DFT (r2SCAN) run on Cu2STe (R3m) finished: lowest ω_opt(Γ) (< 0 if imaginary) = 38.52 cm^-1
DFT (r2SCAN) run on H4 Lu1 Y1 (P4/nmm, tetragonal), 2/2 superlattice finished: formation energy from the elements = -0.78 eV atom⁻¹
SevenNet-l3i5 (machine-learned potential) run on C1 Ge4 Si1 Sn2 (Fmm2, orthorhombic) (remark: doubtful: the cell and its end members may not have kept one structure) finished: SnGe2C–SnGe2Si mixing energy (Pmm2 endmembers as reference) = 62.63 meV atom⁻¹
DFT (r2SCAN) run on Sc2Co3Ga (R-3m), +1% uniaxial strain along [1-100], other dimensions held finished: lowest ω_opt(Γ) (< 0 if imaginary) = 82.26 cm^-1
LAK run on Ge2 S8 Si1 Sn1 (P-4, tetragonal) finished: calculated electronic band gap = 3.13 eV
DFT (r2SCAN) run on Co2FeSi (Fm-3m), -2.4% uniaxial strain along [001] finished: lowest ω_opt(Γ) (< 0 if imaginary) = 266.4 cm^-1
WC run on K2MoF5 (P4/mmm) (remark: not the ground state) finished: total magnetic moment per atom = 0.38 Bohr magnetons per atom
DFT (LDA) run on Fe2 Ga1 Y2 (Immm, orthorhombic) finished: electronic density of states near the Fermi level (within about 0.2 eV) = 1.032 states/eV per atom, spin polarization near EF = -18.92 %, maximum atom-resolved spin moment = 1.201 Bohr magnetons
r²SCAN+D3(BJ) run on Br1 H1 I1 Y1 (P63mc, hexagonal), +2% [0001] uniaxial strain finished: calculated electronic band gap = 3.53 eV
DFT (r2SCAN) run on Al1 In4 N3 Sb2 (Imm2, orthorhombic) finished: mean atomic volume = 21.0 Å3/atom
vdW-DF run on F1 I2 Y1 (P63/mmc, hexagonal) finished: lowest ω_opt(Γ) (< 0 if imaginary) = 15.71 cm^-1
rVV10 run on Ca1 I4 Sr1 (P2/m, monoclinic), +2% biaxial (100) strain at constant perpendicular cell length finished: E_strained − E_unstrained = 3.909 meV atom⁻¹, avg. in-plane stress (+ = tension) = 0.706 GPa